First-principles data

Formula	Symmetry	Theory	Theoretical band-gap energy [eV]
HfSSe	P3m1	HSE12s	1.03